Calculated properties

When gaseous SnH2Et2 (name: diethyldihydridotin) is calculated with binary-encounter-Bethe (BEB) theory on G0W0 levels//ωB97X-D3(BJ) (remark: not checked against measurements), the Maxwellian EII rate coefficient at kT_e = 2 eV is 4.4e-16 m³/s, the Maxwellian EII rate coefficient at kT_e = 3 eV is 3.7e-15 m³/s, the Maxwellian EII rate coefficient at kT_e = 5 eV is 2.5e-14 m³/s and the Maxwellian EII rate coefficient at kT_e = 10 eV is 1.3e-13 m³/s.
We ran binary-encounter-Bethe (BEB) theory on G0W0 levels//ωB97X-D3(BJ) on gaseous Si(OMe)2(OiPr) (name: isopropoxodimethoxosilicon) (remark: not checked against measurements) and found that its Maxwellian EII rate coefficient at kT_e = 2 eV is 5.1e-16 m³/s, its Maxwellian EII rate coefficient at kT_e = 3 eV is 4e-15 m³/s, its Maxwellian EII rate coefficient at kT_e = 5 eV is 2.7e-14 m³/s and its Maxwellian EII rate coefficient at kT_e = 10 eV is 1.5e-13 m³/s.